We ran PBEsol on rescaled r2SCAN geometries on a free-standing 1.76 nm thick (101) film of Ta2Si (I4/mcm) (27 atomic layers, both faces Ta-terminated and cut 0.34 Å above the next Si layer, 300 K, current along [010]) (remark: not checked against measurements) and found that its width-normalised Sharvin conductance G$_{Sh}$/W is 4.67 G₀/nm, its area-normalized ballistic conductance is 0.207 ×10¹⁵ S/m², its area-normalized ballistic conductance relative to bulk is 0.523 and its conductivity relative to bulk at the same constant relaxation time is 0.201.
When copper substituting for hafnium (CuHf) in monoclinic HfO$_{2}$ (q = -2, spin 1/2, with off-center relaxation of Cu, defects at 1×10²⁶ m⁻³, phonon-electron scattering omitted) is calculated with HSE06 (partly with r2SCAN force constants) + T-matrix and Boltzmann transport (remark: the same calculation in r2SCAN missed its lab check on dopants that give free carriers; the defect's scattering is probably a little low; leaves out scattering by the defect's spin or reorientation; the host's anharmonic force constants fit less well than usual), the mean defect-induced phonon scattering rate at 1.5 THz is 7.1 ns⁻¹, the mean defect-induced phonon scattering rate at 2 THz is 24 ns⁻¹, the mean defect-induced phonon scattering rate at 3 THz is 71 ns⁻¹, the mean defect-induced phonon scattering rate at 4 THz is 79 ns⁻¹, the mean defect-induced phonon scattering rate at 6 THz is 90 ns⁻¹ and the mean defect-induced phonon scattering rate at 8 THz is 100 ns⁻¹.
We ran r2SCAN+rVV10 on rescaled rev-vdW-DF2 geometries on near-surface N out-diffusion in tetragonal WSi$_{2}$(112) (Si-terminated) (4.8 N/nm² adlayer (4/cell), weakest-bound atom, 2.15–4.3 Å deep → subsurface ≤ 2.15 Å deep, most stable site of each range, rest on the surface) (remark: not checked against measurements) and found that its overall energy barrier without zero-point correction is 0.63 eV.
When cleavage through a sheet of Hf on Ru sites in the (0001) plane of Ru (P63/mmc) (3.95 Hf per nm² or 1 per 4 primitive cells of the plane, neutral cell, cut between atomic planes 2.13 Å apart) is calculated with DFT (r2SCAN) (remark: not checked against measurements), the relaxed W$_{sep}$ (total for the two surfaces) is 5.31 J/m2.
We ran DFT (r2SCAN) on an As3≡Ga• dangling bond near the Al$_{2}$O$_{3}$/In$_{0.5}$Ga$_{0.5}$As(110) interface (0.8 Å into the In0.5Ga0.5As from interface 2, the lower (110) face of In0.5Ga0.5As against Al2O3, total charge 0, reaction: Ga• + H2O → Ga-OH + H) (remark: one path at one site in one model; the released atom ends up bonded, not free; the reactants have a lower arrangement; the products have a lower arrangement; only H's modes are counted; not checked against measurements) and found that its vibrational zero-point term in the forward activation barrier for ¹H is -0.207 eV, its ZPE(TS) − ZPE(initial state), D isotope is -0.146 eV, its ΔE$_{ZPE}$,rev (H) is -0.087 eV, its ZPE(transition state) − ZPE(final state) for deuterium is -0.061 eV, its zero-point energy correction to the reaction energy, with hydrogen is -0.120 eV and its reaction-energy shift from zero-point motion for ²H is -0.085 eV.
We ran r2SCAN on HSE06 geometries on a nickel–gallium defect pair (Ni$_\text{i}$–Ga$_\text{Si}$) in Si (charge 0, spin 1/2, about Cs symmetry, nucleus: Si with 4 Si at 2.34 to 2.46 Å and 1 Ni at 2.36 Å, 2.36 Å from the atom with the most spin, mean of 2 alike) (remark: the isotropic part lacks core polarization) and found that its ²⁹Si a$_{iso}$ is 11.7 MHz and its anisotropic part b of the silicon-29 hyperfine interaction (where A∥ = a + 2b) is 1.10 MHz.
When gallium substituting for nitrogen (GaN) in ZrN (Fm$\bar{3}$m) is calculated with DFT (r2SCAN), the partial charge on gallium from Bader analysis is -1.66 e, the Ga site moment, m(Ga) is 0 Bohr magnetons, the defect relaxation volume is 14.8 Å³ and the nearest Ga–Zr separation is 2.45 Å.
When the reaction H2(g) + CH3* → H* + CH4(g) (exchange with a surface group; the molecule's H atom bonds to the surface group's C atom, and the rest of the molecule stays on the surface) at a surface In atom on otherwise clean InP(111)A (2×2) (H adsorbed on a neighbouring P atom, 1.80 nm² slab cell) is calculated with r2SCAN+rVV10 (remark: not checked against measurements), the activation barrier from the adsorbed state is 1.22 eV, the apparent activation energy (TS relative to the separated reactants) is 1.16 eV, the reverse barrier height with respect to the products in their adsorbed state is 1.76 eV and the overall reaction barrier, maximum energy rise from any state to a subsequent state, including product desorption is 1.22 eV.
When the reaction HCOOH* → HCO* + OH* on Mo(321) precovered with 2.7 CH2CHCH2 per nm² (1.11 nm² cell) is calculated with harmonic transition-state theory on optB88-vdW//rev-vdW-DF2 (remark: the same calculation in rev-vdW-DF2 missed its lab check on clean surfaces' barriers; any barrier to entering the layer is left out), the log₁₀ of the reaction probability per gas-surface collision at 300 °C, without blocking by the layer is 0.0.
We ran DFT (r2SCAN) on interstitial Cl in amorphous In-Ga-Zn oxide (In:Ga:Zn = 1:4:1) (charge -1, as a chloride ion, with Cl bonded to Zn at 2.24 Å, Zn at 2.50 Å) (remark: a learned potential made the glass) and found that its highest harmonic vibrational frequency of the defect atoms (host fixed) is 274 cm^-1 and its Bader charge q$_{Bader}$ of that Cl is -0.64 e.
We ran RPBE on r2SCAN+rVV10 geometries on a shorted capacitor of polar (Pca21) Hf0.5Zr0.5O2 (111) between Pt(111) electrodes (6 cation planes thick, ordered alloy, fcc Pt strained to fit the film, abrupt single-domain model, polarization counted from cubic fluorite, with 1/2 O removed and 1/2 N added for each outermost cation at its top interface, polarized toward the top interface) (remark: not checked against measurements; an electrode reconstructed; an electrode reconstructed in the reference capacitor) and found that its top-interface CBO shift from the stoichiometric-interface value is -0.19 eV.
We ran HSE06 on r2SCAN geometries on an O atom (bonded to 2 Ga and 1 Zn; 3.27 Å from the defect) at an O vacancy holding two H (charge 0; as two H on metals; the missing O was bonded to 3 Ga; nearest metals Ga at 1.7 Å, Ga at 1.9 Å, Ga at 2.1 Å, Zn at 2.9 Å and Ga at 3.0 Å) in amorphous GaZnO_x (Ga/Zn = 5/1) (remark: such values missed their lab check; a learned potential made the glass) and found that its ¹⁷O quadrupole coupling constant (C_Q) is 6.23 MHz.